[DFT (r2SCAN)] Ca1 In2 Sc1 (No. 225): volume-normalised absorption cross-section of a small spherical particle in water over 400–700 nm = 13 μm²/μm³, volume-normalised absorption cross-section of a small spherical particle in water over 700–1350 nm = 6.8 μm²/μm³
[DFT (r2SCAN)] Ta2Rh3Pd3 (Pmmm): volume-normalised absorption cross-section of a small spherical particle in water over 400–700 nm = 6.7 μm²/μm³, volume-normalised absorption cross-section of a small spherical particle in water over 700–1350 nm = 2.6 μm²/μm³